At the r²SCAN + T-matrix and Boltzmann transport level, a substitutional Ir impurity at the Si site (IrSi) in beta-Si3N4 (P6_3/m) (charge +1, no free-carrier scattering, 1e20 defects/cm³, averaged over directions) (remark: this method missed its lab check on dopants that give free carriers; the defect's scattering is probably a little low; this method makes the pure crystal's conductivity far too high) shows a lattice contribution to the thermal conductivity at 200 K of 63.2 W m-1 K-1, a lattice contribution to the thermal conductivity at 400 K of 44.9 W m-1 K-1 and a lattice contribution to the thermal conductivity at 600 K of 35.0 W m-1 K-1.
According to r²SCAN + T-matrix and Boltzmann transport, a substitutional Y impurity at the Si site (YSi) in 3C-SiC (F-43m) (charge +1, 2 unpaired electrons, no free-carrier scattering, 1e20 defects/cm³) (remark: this method missed its lab check on dopants that give free carriers; the defect's scattering is probably a little low; leaves out scattering by the defect's spin or reorientation; may not be converged in the phonon mesh) has a lattice contribution to the thermal conductivity at 200 K of 210 W m-1 K-1, a lattice contribution to the thermal conductivity at 400 K of 143 W m-1 K-1 and a lattice contribution to the thermal conductivity at 600 K of 108 W m-1 K-1.